First-principles data

| Formula | Space group | System | Theory | Remark | Surface energy [J/m2] |
|---|---|---|---|---|---|
| SnNi (001) surface | Pnma, #62 | 8.7 Å thick | DFT-LDA | doubtful: it includes the strain energy of another functional's geometry | 1.24 |